At the DFT-LDA level, Cs2NaVI6 in P-3m1 (remark: doubtful: it includes the strain energy of another functional's geometry) shows a formation enthalpy of -1.35 eV/atom.
At the PBEsol+DMFT level, Ti4GaC2O in P-6m2 shows a maximum PM-phase persistent d-shell moment of 0.076 Bohr magnetons, a maximum instantaneous local moment of a d shell of 1.556 Bohr magnetons and a mass enhancement m*/m of 1.148.